- pristine NiAl (110) facet, surface Ni atom (bonded to 6 Al and 4 Ni, and to C of the adsorbate; level with the adsorbate-free surface's top heavy atom) beside reacted CF3 (split into CF2 (on Ni) and F (on Al)), surface coverage 1.08 nm⁻²: PBEsol ΔSCF on r2SCAN+rVV10 geometries (remark: its lab check passed, but had no case like this; other products may be lower) core-level Ni 2p3/2 binding energy (from the Fermi level, calibrated to one measured line) 853.52 eV, core-level Ni 2p3/2 binding-energy shift (relative to the substrate's own line) 0.65 eV
- NiSi(010) (clean surface, Pnma indexing, b = shortest axis), surface Ni atom (bonded to 5 Si, and to C and Al of the adsorbate; 0.2 Å above the adsorbate-free surface's top heavy atom) beside intact adsorbed AlMe3, surface coverage 0.89 nm⁻²: RPBE ΔSCF on r2SCAN+rVV10 geometries (remark: its lab check passed, but had no case like this; the thin slab distorts; the surface is metastable, as it has a lower form; its calibration, in a metal, may not carry over; at best metastable, as a reacted form is lower) core-level Ni 2p3/2 binding energy (from the Fermi level, calibrated to one measured line) 852.97 eV